## AlSe, two-dimensional (2D) nanosheet
DFT (LDA) results
average in-plane Young's modulus of the sheet: 31.83 N/m

## SnSSe, sheet
DFT-r2SCAN results
average in-plane Young's modulus of the sheet: 69.16 N/m